DFT results

gas-phase reaction SiHCl3 + CH3C(O)OH → SiCl3OC(CH3)(O) + H2
functional: r2SCAN-D4//ωB97X-D3(BJ)
enthalpy of reaction at 298 K: -81.9 kJ/mol

otherwise H-covered Si(110), band of the antisymmetric deformation of SiH3 bonded to Si (2 modes per cell) at the reacting site after the step SiH3CH3(g) → SiH3* + CH3* (at two bonded surface atoms (bare Si and bare Si)), 1.3 nm² cell
functional: rev-vdW-DF2
remark: not checked against measurements; the product may have lower forms
IR intensity per cell from the dynamic dipole normal to the surface: 2.2 km/mol

HfZrO4 (space group Cmmm), Se on O's site, on the 4j site with 2 Hf + 1 Zr neighbours at a mean 2.10 Å, with the pure elements as reservoirs
functional: HSE06
remark: not checked against measurements
midgap formation energy: 5.91 eV
thermodynamically stable charge state at EF = E_VBM + Eg/2: 0.00 e
ΔEf(q = +4) with the Fermi energy at the VBM: -2.74 eV
ΔEf(q = 0) with the Fermi energy at the VBM: 5.91 eV

SiH2I2* → SiHI2* + H* over Si-terminated NbSi2(10-12) in the presence of 3.9 N(CH3)2 per nm², 1.53 nm² cell
functional: harmonic transition-state theory on RPBE//rev-vdW-DF2
remark: an adsorbed state may be short-lived; it may split as it lands; the surface itself rearranges; the layer rearranges into a higher form than its reference, and a lower one may exist; only an estimate, as no saddle converged; the reactant is unbound in this method, so this means little
200 °C forward rate constant, log10(k/s⁻¹): -7.5
300 °C forward rate constant, log10(k/s⁻¹): -4.1
400 °C forward rate constant, log10(k/s⁻¹): -1.7

rhombohedral bismuth triselenide (space group R-3m, #166), fluorine at an interstitial site (F_i)
functional: r2SCAN+rVV10 with HSE06 band edges
remark: a lower state may be missing; spin-orbit coupling matters here, and is left out; this method missed its lab check
(+1/−1) CTL above the VBM: 0.24 eV
(+1/−1) CTL below the CBM: 0.57 eV

reaction Ir(C2H4)2(acac)* → Ir(C2H4)2* + acac* on Ir(211) precovered with 6.6 CH3 per nm², 1.82 nm² cell, acac: acetylacetonate
functional: optB88-vdW//rev-vdW-DF2
remark: the same calculation in rev-vdW-DF2 missed its lab check on clean surfaces' barriers; the barrier may be far too high, as the path may not begin at the reactant's lowest pose; any barrier to entering the layer is left out; DFT didn't follow the whole path
energy of the activated complex relative to the reactant in the gas phase: 0.00 eV

V_O near the SiO2/Si0.75Ge0.25(001) interface, Si0.75Ge0.25 strained to Si, 0.9 Å into the Si0.75Ge0.25 from interface 1, total charge 0, reaction: Si-Si + H2O → Si-OH + H-Si
functional: HISS
remark: one path at one site in one model; the bonds that change differ from those named; not checked against measurements
TS energy referenced to the separated reactants, neutral site and gas-phase H2O: 0.40 eV
final-state energy relative to the isolated neutral site and gas-phase H2O: -1.22 eV

fluorinated β-Ga2O3(010) with 11.6 F/nm², ligand transfer F* + Zn(CH3)2 → CH3* + ZnF(CH3), which hands CH3 to a top Ga atom (originally bonded to 3 F and 2 O), 1.37 nm² cell
functional: r2SCAN+rVV10
remark: the product has a lower form; the surface is metastable, as it has a lower form
ΔZPE of reaction (separated reactants → separated products): 0.04 eV

reaction Cu(P(CH3)3)(Cp)* → Cu(Cp)* + P(CH3)3* on Al-terminated θ-CuAl2(001) precovered with 21.9 Cu per nm², 1.83 nm² cell
functional: harmonic transition-state theory on RPBE//rev-vdW-DF2
remark: the layer has a lower arrangement that the search missed; the layer is metastable; may be too fast, as any rise to the separated fragments isn't counted
base-10 logarithm of the reactive sticking coefficient at 300 °C: -1.3

C-type yttrium(III) oxide, antimony on the yttrium site (Sb_Y), on the Y site with 6 O neighbours at a mean 2.28 Å, net spin 1 μB at charge +1 and 0 μB at charge 0
functional: r2SCAN
remark: one charge is never the lowest (negative U); the host also self-traps holes; such values missed their lab check
FWHM at 0 K of the luminescence from hole capture by a centre of charge 0: 0.51 eV

hydroxylated monoclinic HfO2(-111), with 2.3 terminal OH and 2.3 bridging OH per nm², surface O atom (bonded to H, and to C of the adsorbate; 2.2 Å above the adsorbate-free surface's top heavy atom) beside reacted COS (turned into CHO2S (with OH from the slab, on Hf)), coverage 0.76 per nm²
functional: HSE06 ΔSCF on r2SCAN+rVV10 geometries
remark: its lab check passed, but had no case like this; other products may be lower
O 1s binding energy (referenced to the vacuum level of the adsorbate-free surface, calibrated to one measured line): 539.39 eV
O 1s CLS relative to the substrate component: 4.19 eV

gas-phase reaction MoH2Cp2 + SiH(OSiH3)3 → MoH(Si(OSiH3)3)Cp2 + H2, second reactant: a molecular model of a hydride; surface modeled: silica
functional: ωB97X-D3(BJ)
ΔSr(T = 298 K, P = 1 bar): -76.6 J/(mol K)
reaction zero-point energy change ΔE_ZPE: -11.9 kJ/mol

single W adatom at a close-packed step on vicinal Nb(110)
functional: transition-state theory on PBEsol
remark: the same calculation in r2SCAN+rVV10 missed its lab check on barriers; the adatom is metastable, as it's lower once it enters or rearranges the surface
edge-diffusion jump rate per path along the base of the step at 25 °C: 4000 s⁻¹
edge-diffusion jump rate per path along the base of the step at 100 °C: 210000 s⁻¹
edge-diffusion jump rate per path along the base of the step at 250 °C: 2e+07 s⁻¹
edge-diffusion jump rate per path along the base of the step at 400 °C: 2.5e+08 s⁻¹

zinc-blende boron monoarsenide, vacancy–carbon defect pair (V_B–C_As), charge 0, C3v symmetry, local vibrational mode: the 3rd highest of 5, mostly of atoms other than the defect's C, 2-fold degenerate, in a phonon gap
functional: PBEsol at r2SCAN's lattice
remark: its lab check passed, but had no case like this; another spin is lower in r2SCAN
harmonic frequency calculated in the 64-atom host supercell with one k-point: 528 1/cm

bare (111) facet of bixbyite-structured Sc2O3, ligand transfer O* + SO2Cl2 → O-SO2Cl* + Cl*, which hands Cl to a top Sc atom (originally bonded to 5 O), 1.67 nm² cell
functional: RPBE//r2SCAN+rVV10
remark: not checked against measurements; the ligand ends on another atom
reaction energy ΔEr from the isolated reactants to the product: -1.71 eV
energy of reaction at the most stable site found, referenced to the separated reactants: -2.10 eV

amorphous In-Ga-Zn oxide (In:Ga:Zn = 1:4:1), Ga atom (with a share of the trapped electrons; neighbours O at 1.86, 1.91 and 2.05 Å; nearest metal Zn at 2.39 Å; 3.89 Å from the defect) at an O vacancy holding one H (charge -1; as H on metal; the missing O was bonded to 1 In, 1 Ga and 2 Zn; nearest metals Zn at 1.9 Å, Zn at 2.0 Å, Ga at 2.2 Å, In at 2.2 Å and Ga at 3.4 Å)
functional: HSE06 ΔSCF on r2SCAN geometries
remark: not checked against measurements; a learned potential made the glass; metals trap two of the electrons, and in HSE06 such forms are almost never as stable as charge +1; includes a lasting rearrangement of the glass; without the cell's charged background, about 0.2 eV higher per unit of positive charge
ΔEB(Ga 2p) with respect to the pristine-film Ga average: -0.54 eV

Cu on Si's site near the interface of pseudomorphic Si0.75Ge0.25 on Si(001), 2.0 Å into the Si from interface 1, at a site bonded to 4 Si
functional: r2SCAN
remark: one site in one model
0/-1 trap level above the Si0.75Ge0.25 valence band edge: 0.08 eV
-1/-2 trap level above the Si0.75Ge0.25 valence band edge: 0.49 eV

CH3-precovered (8.6 nm⁻²), Al-terminated Al3Ta(110) with adsorbed H2, 1.4 nm² cell
functional: RPBE//rev-vdW-DF2
remark: the same calculation in rev-vdW-DF2 missed its lab check on clean surfaces; the layer has a lower arrangement that the search missed
ΔE_ads (negative for stable adsorption): 0.01 eV
shift in adsorption energy vs. the clean surface (positive if weaker): 0.00 eV

rutile SnO2 (space group P42/mnm), N on O's site next to N on O's site, charge 0, spin 1, about C2h symmetry, nucleus: Sn with 5 O at 2.03 to 2.08 Å and 1 N at 2.10 Å, 2.1 Å from the atom with the most spin, mean of 2 alike
functional: HSE06
remark: the isotropic part lacks core polarization
a_iso(¹¹⁹Sn): 155 MHz
anisotropic ¹¹⁹Sn hyperfine coupling constant b (A∥ = a + 2b): 4.46 MHz

cubic tungsten mononitride (space group Pm-3m, #221), oxygen at an interstitial site (O_i), O takes a site of N and pushes that atom out, under 1 bar each of H2O and H2, if no compound forms
functional: r2SCAN
remark: not checked against measurements; the lowest interstitial has a host atom off its site, which may take a high barrier to reach; in the undisturbed crystal it would dissolve less, bind to vacancies much more strongly and perhaps move faster
log10 of the oxygen solubility (atoms per host atom) at 100 °C: -3.9
log10 of the oxygen solubility (atoms per host atom) at 400 °C: -3.0
log10 of the oxygen solubility (atoms per host atom) at 800 °C: -2.4

InAl3P4 (space group P-43m), interstitial Mn, an ordered alloy, in the growth that favours it most, with chemical potentials relative to the elements of -0.58 eV for Mn
functional: r2SCAN with HSE06 band edges
remark: a lower state may be missing; not checked against measurements
ΔEf(q = +2) with the Fermi energy at the VBM: -0.67 eV
ΔEf(q = +1) with the Fermi energy at the VBM: 0.86 eV
ΔEf(q = 0) with the Fermi energy at the VBM: 2.85 eV
ΔEf(q = -1) with the Fermi energy at the VBM: 5.49 eV
midgap formation energy: 1.73 eV

initially bare Ge(100), with buckled dimers (p(2×2)), after adsorbing 12.5 I per nm², reaction 1/2 I2(g) → I(surface), 1.28 nm² cell
functional: HSE06//r2SCAN+rVV10
remark: r2SCAN+rVV10 missed its lab check on metals; a lower structure may exist; a rebuilt layer, which a real surface needn't reach
ΔEr averaged over coverage from 0 to this value: -0.73 eV
ΔEr averaged over the coverage interval starting at 9.4 nm⁻² and ending at this coverage: -0.28 eV

B1 MgO in which 2 Mg atoms are replaced by Nb and 6 more by Li, in 16 formula units, lowest arrangement found, stress-free, space group Fmmm, pseudocubic axes a ≤ b ≤ c, single domain at 0 K and fixed strain
functional: PBEsol
remark: the same calculation in r2SCAN+rVV10 missed its lab check; r2SCAN+rVV10 misses the rise in permittivity seen in real (Be,Mg)O films
mean static dielectric constant ε0: 15.8
static dielectric constant along a: 14.7
static permittivity in the b direction: 16.3
static dielectric constant along c: 16.3

2H-MoTe2 (P63/mmc) with a substitutional I_Te density of 2.6×10²⁰ cm⁻³ (1% of the Te sublattice), bulk layered crystal, periodic array of neutral dopants, at the undoped r2SCAN+rVV10 lattice
functional: r2SCAN on r2SCAN+rVV10 geometries
remark: the same calculation in HSE06 missed its lab check
optical effective mass change with SOC relative to the value without SOC (undoped host, rigid bands, equal electron count): 2 %

Si0.5Ge0.5(100)-(2×1), with one Cl on each dimer atom, C atom (in C2H5; bonded to 3 H and C) of reacted ZnEt2 (split into C2H5ClZn (with Cl from the slab, on Cl) and C2H5 (on Ge)), coverage 0.82 per nm²
functional: HSE06 ΔSCF on r2SCAN+rVV10 geometries
remark: not checked against measurements; one random arrangement of the alloy; other products may be lower
carbon 1s binding-energy shift relative to gas-phase Zn(C2H5)2 C bonded to 3 H and C: -0.56 eV

monoclinic zirconium oxide (space group P21/c, #14), chromium on the zirconium site (Cr_Zr), charge +1, spin 1/2, about C1 symmetry, nucleus: O with 1 Cr at 1.84 Å and 2 Zr at 2.11 to 2.13 Å, 1.84 Å from the atom with the most spin
functional: HSE06
¹⁷O A_iso: 4.07 MHz
¹⁷O dipolar hyperfine coupling T (A∥ = a_iso + 2T): -6.03 MHz
eQV_zz/h at the ¹⁷O nucleus: -4.01 MHz
quadrupole asymmetry parameter: 0.09
net unpaired spin inside the atomic Voronoi polyhedron: -0.018 electrons
PAW-sphere s spin population of the atom: -0.001 electrons

AuAl2 (space group Fm-3m), interstitial Cl, having pushed one Au off its site
functional: PBEsol + defect scattering theory
remark: not checked against measurements; less reliable, as a host atom has left its site; spin-orbit coupling would change it
specific residual resistivity (dilute limit): 19.2 μΩ cm per at.%

one Cl atom replacing one O atom in amorphous Ga-Zn oxide (Ga:Zn atomic ratio 1:5), mean over sites
functional: HSE06
remark: a learned potential made the glass; not checked against measurements
Fermi level, counted upwards from the conduction band minimum, at which the ion takes two electrons and parts into a neutral O vacancy and a distant ion (charge +1): 0.16 eV

α-cristobalite SiO2(101) with 4.9 single silanols per nm², band of the torsion of OH bonded to Mo (mixed with the motion of the slab's own bonds; one mode per cell) at the reacting site after the step O-MoCl4* + H2O → O-MoCl3(OH)* + HCl (earlier: MoCl5 binds at O-H and loses Cl as HCl), 1.6 nm² cell
functional: PBEsol
remark: not checked against measurements; the product may have lower forms; less sure, as it couples to atoms that were held
IR intensity per cell from the dynamic dipole normal to the surface: 54 km/mol

Rh(cyclo[C(CH2)CHCHCHCH]) adsorbed on Rh(211) precovered with 5.6 O atoms per nm², 1.07 nm² cell
functional: rev-vdW-DF2
remark: this method missed its lab check on clean surfaces; the search may have missed a lower arrangement of the layer
E_f [reference phases: Rh(s), CH4(g), H2(g)]: 5.06 eV

ZrSSe (Se-Zr-S from the bottom) on GaSe bilayer in AbbA AcB stacking, sites lettered from the bottom, anions in capitals, strained to a common lattice
functional: optB86b-vdW
remark: not checked against measurements
electrostatic potential jump from the vacuum below to the vacuum above: -102.6 mV

HI* → H* + I* on (CH3)3CN-precovered Mo(110) (2.9 (CH3)3CN/nm²), 1.75 nm² cell
functional: harmonic transition-state theory on optB88-vdW//rev-vdW-DF2
remark: the same calculation in rev-vdW-DF2 missed its lab check on clean surfaces' barriers; the saddle is mainly another motion than the bond's breaking
200 °C forward rate constant, log10(k/s⁻¹): 11.3
300 °C forward rate constant, log10(k/s⁻¹): 11.5
400 °C forward rate constant, log10(k/s⁻¹): 11.7
log10 of the reverse rate constant in s⁻¹ at 300 °C, per site at unit coverages: -10.3